First-principles data

Calculations on RbBr$_{2}$F$_{11}$ (I4/mcm, #140) with r2SCAN shifted to the HSE06 gap yield a refractive index at 589 nm (across c) of 1.67 and a refractive index at 589 nm (along c) of 1.61.
Calculations on TcCs$_{4}$SiS$_{6}$ (P1, #1) with r2SCAN+rVV10 shifted to the HSE06 gap yield a refractive index at 589 nm (at 11° from a) of 2.20, a refractive index at 589 nm (at 24° from c) of 2.33 and a refractive index at 589 nm (at 45° from b) of 2.41.
With r2SCAN+U shifted to the HSE06 gap, we obtain for V$_{2}$GaO$_{6}$ (P4$_{2}$nm, #102) a refractive index at 589 nm (across c) of 2.97 and a refractive index at 589 nm (along c) of 2.87.
Calculations on Nb$_{2}$Ca$_{2}$O$_{7}$ (P$\bar{1}$, #2) with r2SCAN shifted to the HSE06 gap yield a refractive index at 589 nm (at 16° from b) of 1.89, a refractive index at 589 nm (nearly perpendicular to the bc plane) of 1.93 and a refractive index at 589 nm (at 9° from c) of 1.96.
Calculations on C10H5Ag2N3O4 (Cc) with r2SCAN+rVV10 shifted to the HSE06 gap yield a refractive index at 589 nm (at 32° from c) of 1.65, a refractive index at 589 nm (at 40° from a) of 2.16 and a refractive index at 589 nm (along b) of 2.17.
Calculations on MnMg$_{2}$BaSe$_{4}$ (Cmcm, #63) with r2SCAN+rVV10 shifted to the HSE06 gap yield a refractive index at 589 nm (along a) of 2.57, a refractive index at 589 nm (along b) of 2.54 and a refractive index at 589 nm (along c) of 2.56.
Calculations on AuZnO$_{2}$ (P$\bar{1}$, #2) with r2SCAN shifted to the HSE06 gap yield a refractive index at 589 nm (at 35° from a) of 2.41, a refractive index at 589 nm (at 32° from b) of 2.81 and a refractive index at 589 nm (at 31° from c) of 3.20.
Calculations on Cr$_{2}$ZnCuBa$_{2}$F$_{14}$ (C2/c, #15) with r2SCAN+U shifted to the HSE06 gap yield a refractive index at 589 nm (at 11° from a) of 1.55, a refractive index at 589 nm (along b) of 1.56 and a refractive index at 589 nm (at 12° from c) of 1.56.
With r2SCAN shifted to the HSE06 gap, we obtain for Ca$_{2}$B$_{2}$O$_{5}$ (P$\bar{1}$, #2) a refractive index at 589 nm (at 35° from a) of 1.60, a refractive index at 589 nm (at 55° from a) of 1.67 and a refractive index at 589 nm (at 28° from b) of 1.68.
With r2SCAN+rVV10 shifted to the HSE06 gap, we obtain for LuKSe$_{2}$ (R$\bar{3}$m, #166) a refractive index at 589 nm (across c) of 2.46 and a refractive index at 589 nm (along c) of 2.30.
With r2SCAN+rVV10 shifted to the HSE06 gap, we obtain for SnHfS$_{4}$ (C2/m, #12) a refractive index at 589 nm (at 38° from a) of 2.69, a refractive index at 589 nm (along b) of 3.29 and a refractive index at 589 nm (at 10° from c) of 3.56.
With r2SCAN+U shifted to the HSE06 gap, we obtain for MnCa$_{2}$GeO$_{6}$ (P2$_{1}$/c, #14) a refractive index at 589 nm (at 52° from c) of 2.39, a refractive index at 589 nm (along b) of 2.40 and a refractive index at 589 nm (at 17° from a) of 2.41.